Computed values

At the PBEsol on HSE06 geometries level, hafnium-site scandium adjacent to hafnium-site titanium in monoclinic HfO₂ (charge 0, spin 1/2, about C1 symmetry, nucleus: Hf with 7 O at 2.03 to 2.22 Å, 2.15 Å from the atom with the most spin) (remark: a lower, rearranged state exists) shows a Voronoi spin population of the atom of -0.009 electrons.
At the r2SCAN on HSE06 geometries level, antisite carbon on the silicon sublattice adjacent to carbon-site oxygen in 4H-SiC [P6₃mc, no. 186] (4H polytype, charge +1, spin 1/2, on the hexagonal site of C and the quasi-cubic site of Si, about Cs symmetry, nucleus: C with 1 C at 1.56 Å and 3 Si at 1.91 to 1.95 Å, 1.56 Å from the atom with the most spin, mean of 3 alike) shows a Voronoi spin population of the atom of 0.013 electrons.